- hexagonal NiInSn₂ (space group P6̄m2, #187): LDA formation energy -0.04 eV per atom
- SnReS2Se2 (space group P3m1): GGA-PBE (remark: doubtful: it includes the strain energy of another functional's geometry) formation energy -0.12 eV per atom
- hexagonal BiTaSe₄ (space group P6̄m2, #187): PBE+D3(BJ) formation energy -0.32 eV per atom
- rhombohedral GePb₄C₅ (space group R3m, #160): MACE-MPA-0 (machine-learned potential) (remark: doubtful: it includes the strain energy of another functional's geometry) formation energy 1.22 eV per atom
- orthorhombic Mg₄HfTiS₈ (space group P222₁, #17): MS2 formation energy -1.53 eV per atom
- CaCdGe (space group P-62m): WC (remark: doubtful: it includes the strain energy of another functional's geometry) formation energy -0.54 eV per atom
- cubic Ba₄HfSn₃O₁₂ (space group Im3̄m, #229): SevenNet-0 (machine-learned potential) formation energy -2.54 eV per atom
- orthorhombic magnesium orthostannate (space group Pbam, #55): r²SCAN (remark: doubtful: it includes the strain energy of another functional's geometry) formation energy -2.53 eV per atom
- orthorhombic InTlTe (space group Pnma, #62): PET-MAD-S 1.6 (machine-learned potential) (remark: doubtful: it relaxed to a cell whose proportions differ from the given one's by over 8%) formation energy -0.26 eV per atom
- Y4GaAlAs6 (space group P3m1): GGA-PBE (remark: doubtful: it includes the strain energy of another functional's geometry) formation energy -0.76 eV per atom
- orthorhombic TiNb₃O₈ (space group Immm, #71): GGA-PBE (remark: doubtful: it includes the strain energy of another functional's geometry) formation energy -2.65 eV per atom
- Be2ZnCd3S6 (space group P1): GGA-PBEsol formation energy -0.79 eV per atom